Formula & Symmetry & Functional & Remark & Result \\
\hline
Hg2GeSiP4 & I-4 & DFT (r2SCAN) & signs depend on the cell's orientation & d14 4.4 pC/N; d15 0.2 pC/N; d31 -0.3 pC/N; d36 -4.7 pC/N \\
ordered Mg0.8Zn0.2Se & R3m & r²SCAN+rVV10 and r²SCAN & signs depend on the cell's orientation & d15 6.6 pC/N; d22 2.3 pC/N; d31 2.1 pC/N; d33 -4.1 pC/N \\
Ca3MoN4 & Pmn21 & DFT (r2SCAN) & signs depend on the cell's orientation & d15 3.8 pC/N; d24 3.8 pC/N; d31 13.4 pC/N; d32 10.1 pC/N; d33 -36.3 pC/N \\
TiAlCa2Si2O9F & P1 & DFT (r2SCAN) & signs depend on the cell's orientation & d31 0.1 pC/N; d32 0.3 pC/N; d33 -1.3 pC/N; d34 -0.3 pC/N; d35 1.4 pC/N; d36 -0.9 pC/N \\
Y3GeO7 & C2221 & r²SCAN and HSE06 & signs depend on the cell's orientation & d14 1.0 pC/N; d25 -1.1 pC/N; d36 -2.4 pC/N \\
V2OF5 & P1 & r²SCAN+U and HSE06 & signs depend on the cell's orientation & d31 -2.5 pC/N; d32 -2.8 pC/N; d33 0.3 pC/N; d34 -1.7 pC/N; d35 0.2 pC/N; d36 2.6 pC/N \\
Li4TaNb3O12 & R3 & DFT (r2SCAN) & signs depend on the cell's orientation & d11 0.3 pC/N; d14 0.3 pC/N; d15 61.4 pC/N; d22 -19.9 pC/N; d31 -0.6 pC/N; d33 7.4 pC/N \\
Cu2CdSiTeSe3 & Cm & DFT (r2SCAN) & signs depend on the cell's orientation & d31 -0.2 pC/N; d32 -1.3 pC/N; d33 1.5 pC/N; d35 -0.7 pC/N \\
CdMgTeSe & Cc & r²SCAN+rVV10 and r²SCAN & signs depend on the cell's orientation & d11 0.9 pC/N; d12 -0.6 pC/N; d13 -0.7 pC/N; d15 8.5 pC/N; d24 -8.8 pC/N; d26 1.6 pC/N \\
Sc4Ti3O12 & P1 & DFT (r2SCAN) & signs depend on the cell's orientation & d11 -2.9 pC/N; d12 -6.4 pC/N; d13 2.2 pC/N; d14 0.9 pC/N; d15 1.7 pC/N; d16 11.4 pC/N \\
HgMg2S3 & Fdd2 & DFT (r2SCAN) & signs depend on the cell's orientation & d15 12.7 pC/N; d24 -13.2 pC/N; d31 6.5 pC/N; d32 -6.3 pC/N; d33 -0.1 pC/N \\
InSbSe & Cm & r²SCAN+rVV10 and r²SCAN & signs depend on the cell's orientation & d11 -1.3 pC/N; d12 3.0 pC/N; d13 -1.6 pC/N; d15 -15.6 pC/N; d24 -20.4 pC/N; d26 1.5 pC/N \\
SrCaZnP2 & Cmc21 & DFT (r2SCAN) & signs depend on the cell's orientation & d15 3.3 pC/N; d24 11.7 pC/N; d31 2.1 pC/N; d32 17.3 pC/N; d33 -27.8 pC/N \\
Ti2Pd2GaSb & I-42d & DFT (r2SCAN) & signs depend on the cell's orientation & d14 0.4 pC/N; d36 1.6 pC/N \\
V6Fe4Cu3O24 & P1 & r²SCAN+U and HSE06 & signs depend on the cell's orientation & d31 -1.5 pC/N; d32 0.4 pC/N; d33 1.4 pC/N; d34 3.8 pC/N; d35 -1.8 pC/N; d36 -1.3 pC/N \\
MnTiS3O12 & R3c & r²SCAN+U and HSE06 & signs depend on the cell's orientation & d15 -1.0 pC/N; d22 3.2 pC/N; d31 -0.6 pC/N; d33 0.0 pC/N \\
NbFeMg2O6 & R3 & r²SCAN+U and HSE06 & signs depend on the cell's orientation & d11 -0.8 pC/N; d14 3.1 pC/N; d15 22.5 pC/N; d22 5.6 pC/N; d31 -0.3 pC/N; d33 5.2 pC/N \\
LaRhSbO6 & P312 & PBEsol+U & signs depend on the cell's orientation & d14 4.7 pC/N; d22 -3.8 pC/N \\
K2Se2 & P-62m & r²SCAN+rVV10 and r²SCAN & signs depend on the cell's orientation & d11 -1.9 pC/N \\
Sn3BaS4 & Pm & r²SCAN+rVV10 and r²SCAN & signs depend on the cell's orientation & d11 -5.1 pC/N; d12 -1.1 pC/N; d13 -0.5 pC/N; d15 -8.2 pC/N; d24 -6.6 pC/N; d26 -4.2 pC/N \\
BeSnSb2 & I-42d & r²SCAN+rVV10 and r²SCAN & signs depend on the cell's orientation & d14 -0.3 pC/N; d36 -0.5 pC/N \\
AgNO3 & R3c & DFT (r2SCAN) & signs depend on the cell's orientation & d15 35.5 pC/N; d22 -1.4 pC/N; d31 1.0 pC/N; d33 -24.7 pC/N \\
MnCuSbO6 & P42nm & r²SCAN+U and HSE06 & signs depend on the cell's orientation & d15 0.6 pC/N; d31 0.0 pC/N; d33 -0.1 pC/N \\
Dy4Na5Si4O16F & I-4 & DFT (r2SCAN) & signs depend on the cell's orientation & d14 -1.1 pC/N; d15 -0.2 pC/N; d31 -3.1 pC/N; d36 -3.6 pC/N \\
La2SrSe4 & I-42d & r²SCAN+rVV10 and r²SCAN & signs depend on the cell's orientation & d14 -9.7 pC/N; d36 -8.5 pC/N \\
Pt4TiZr2Sb4 & I-42m & DFT (r2SCAN) & signs depend on the cell's orientation & d14 -1.5 pC/N; d36 -0.7 pC/N \\
KAsSe2 & Cc & r²SCAN+rVV10 and r²SCAN & signs depend on the cell's orientation & d11 6.7 pC/N; d12 -3.8 pC/N; d13 0.9 pC/N; d15 -6.7 pC/N; d24 6.7 pC/N; d26 3.6 pC/N \\
Al2CaSiO6 & C2 & DFT (r2SCAN) & signs depend on the cell's orientation & d14 1.2 pC/N; d16 -1.2 pC/N; d21 0.7 pC/N; d22 0.2 pC/N; d23 -0.8 pC/N; d25 0.7 pC/N \\
ordered Hf0.875Ti0.125O2 & P1 & DFT (r2SCAN) & signs depend on the cell's orientation & d21 0.4 pC/N; d22 6.8 pC/N; d23 14.4 pC/N; d24 14.2 pC/N; d25 -11.2 pC/N; d26 -1.0 pC/N \\
BaCaSn2O6 & Pmn21 & DFT (r2SCAN) & signs depend on the cell's orientation & d15 -3.1 pC/N; d24 -3.1 pC/N; d31 1.2 pC/N; d32 -0.1 pC/N; d33 -2.3 pC/N \\
GaI3O9 & P63 & DFT (r2SCAN) & signs depend on the cell's orientation & d14 -1.2 pC/N; d15 39.6 pC/N; d31 -2.8 pC/N; d33 38.0 pC/N \\
Sn2B2O5 & P1 & DFT (r2SCAN) & signs depend on the cell's orientation & d11 -2.2 pC/N; d12 0.0 pC/N; d13 -1.2 pC/N; d14 6.0 pC/N; d15 -0.7 pC/N; d16 -8.1 pC/N \\